Computed values

the reaction MoBr* + H* → Mo* + HBr* on Mo/Si-terminated tetragonal MoSi2(110) | r2SCAN+rVV10//rev-vdW-DF2 (remark: this method puts whole depositions too far uphill) | reaction energy (each species adsorbed separately) 2.02 eV